DFT results

Q: What does SevenNet-0 (machine-learned potential) give for RhNi<sub>2</sub>Zr<sub>5</sub> (space group P-4m2) (remark: without LO-TO splitting)?
A: The highest Γ-point phonon frequency is 233 cm^-1.

Q: What does HSE12s give for Al<sub>5</sub>CoRu<sub>5</sub>Nb (space group I-4m2)?
A: The calculated band gap is 0.00 eV.

Q: What does r²SCAN give for NbTaS<sub>5</sub> (space group Immm)?
A: The DOS near E<sub>F</sub> (about ±0.4 eV) is 0.472 states/eV per atom.

Q: What does PBEsol+D3 give for Al<sub>2</sub>SrP<sub>2</sub> (space group P6<sub>3</sub>/mmc)?
A: The E<sub>form</sub> is -0.75 eV/atom.